Simulation summary

compound	space group	case	method	result
CaCoNiGa₂	P4₂/mmc, tetragonal	-	MACE-MPA-0 (machine-learned potential)	lowest Γ-point phonon frequency excluding acoustic modes (imaginary reported as negative) 59.57 cm-1
InGaAl₂P₂SbAs	Cm, monoclinic	biaxially strained by -2% in the (010) plane	DFT-r2SCAN	a-axis lattice constant 14.91 angstrom; lattice parameter b 4.124 angstrom; lattice parameter c 6.944 angstrom; ρ 4.361 g cm⁻³; mean nearest-neighbour distance 2.445 angstrom; shortest Ga nearest-neighbour distance 2.442 angstrom
Mn₂Fe₂Ni₃	R3m, rhombohedral	5 GPa	DFT-PBEsol	mean atomic volume 10.1 Å³/atom
Ca₂MnO₃	Immm, orthorhombic	under uniaxial strain of +3.6% in the [010] direction	WC	net magnetic moment μ 0.00 μB/atom